Simulation summary

With HSE, we obtain for a Si atom (bonded to 3 C at 1.82 to 1.83 Å; 2.1 Å from the defect's centre; 6.1 Å into the 4H-SiC from the interface at the C face (000-1) of 4H-SiC) at a C vacancy (charge +2; 6.4 Å into the 4H-SiC from the interface at the Si face (0001) of 4H-SiC) in a stack of 4H-SiC with SiO2 films on its polar faces (remark: one small model of the interface) an intrinsic-atomic-orbital (IAO) charge of Si (ground state) of 1.01 e.

Calculations on a Si atom (bonded to 1 O at 1.68 Å and 3 Si at 2.32 to 2.36 Å; bonded to the added O; 1.0 Å into the Si from the interface) at a Si dangling bond (backed by three Si, a centre of the Pb family) with added OH (charge 0; 0.7 Å into the Si from the interface) in a stack of Si4O5N2 on Si(001) with HSE (remark: one small model of the interface) yield an intrinsic-atomic-orbital (IAO) charge of Si (ground state) of 0.44 e.

With HSE, we obtain for a Si atom (bonded to 1 H at 1.49 Å and 3 Si at 2.35 to 2.38 Å; 4.2 Å from the defect's centre; 0.9 Å into the Si from the interface) at interstitial H (charge +1; 0.1 Å into the amorphous SiO2 from the interface) in a stack of SiO2 on (110)-oriented Si (remark: one small model of the interface; atoms move off their sites) an intrinsic-atomic-orbital (IAO) charge of Si (ground state) of 0.03 e.

With HSE, we obtain for a Si atom (bonded to 3 O at 1.63 to 1.65 Å and 1 Si at 2.39 Å; 1.4 Å from the defect's centre; 4.1 Å into the amorphous SiO2 from the interface) at an O vacancy (charge 0; 3.0 Å into the amorphous SiO2 from the interface) in a stack of orthorhombic Hf0.5Zr0.5O2(100)/amorphous SiO2 stack (remark: one small model of the interface; the alloy is an ordered stand-in) an intrinsic-atomic-orbital (IAO) charge of Si (ground state) of 1.42 e.